First-principles data

Formula; Space group; Case; Theory; Result
Ba2O6TiZr; P4/mmm; uniaxial [001] strain of +1%; rigid-ion Morse (force field); "ΔE vs. the undeformed cell 1.039 meV per atom; tension-positive uniaxial stress 2.384 GPa"
GeN8Si3Zn4; P-4; -0.8% isotropic strain within the (110) plane; PET-OMAD-S (machine-learned potential); V/N 10.4 Å3/atom
Ga2NP; P3m1; -; MACE-MPA-0 (machine-learned potential); V/N 16.1 Å3/atom
Mg4O7Zn3; R3m; -; PBE; hole conductivity effective mass (directional harmonic mean) 1.234 m_e